DFT results

PBEsol run on (100) Co1 Ge1 Pt1 Si1 surface (No. 31), 3.5 Å slab finished: specific surface energy = 1.58 J/m^2
PW91 run on CoPt2Ni (Pmmm), (110) surface, 4.3 Å film (remark: doubtful: it includes the strain energy of another functional's geometry) finished: specific surface energy = 1.86 J/m^2
PET-OMat-S (machine-learned potential) run on (010) Al3 Ni2 Pt1 surface (No. 65), 6.2 Å slab finished: specific surface energy = 1.53 J/m^2
PET-OMat-S+D3(BJ) (machine-learned potential) run on karrooite (MgTi2O5), (001) surface, 5.1 Å slab finished: specific surface energy = 1.46 J/m^2
PBE run on RbKBrI (P4/mmm), (110) surface, 14.1 Å film finished: specific surface energy = 0.09 J/m^2
SevenNet-l3i5 (machine-learned potential) run on Fe3Ge (P63/mmc), (0001) surface, 6.1 Å film finished: specific surface energy = 1.21 J/m^2
LDA run on (110) chalcopyrite CuAlSe2 surface, 10.0 Å slab (remark: doubtful: it includes the strain energy of another functional's geometry) finished: specific surface energy = 0.56 J/m^2
PBEsol+D3(BJ) run on (0001) F1 Lu1 O1 surface (No. 166), 18.6 Å slab finished: specific surface energy = 1.58 J/m^2
PET-MAD-S 1.6 (machine-learned potential) run on ZrTi (P-3m1), (10-10) surface, 10.5 Å film finished: specific surface energy = 1.83 J/m^2
PET-OMat-S (machine-learned potential) run on (0001) rhombohedral Bi surface (No. 166), 11.6 Å slab finished: specific surface energy = 0.23 J/m^2 [experiment: Bi (phase not stated): mean surface energy 0.55 J/m² (523 K)]
SevenNet-0 (machine-learned potential) run on (010) ordered Sn0.5Ge0.5O2 surface (No. 65), 6.6 Å slab finished: specific surface energy = 0.81 J/m^2
r2SCAN+rVV10 run on (100) Ge1 O4 Ti1 surface (No. 65), 9.6 Å slab finished: specific surface energy = 1.11 J/m^2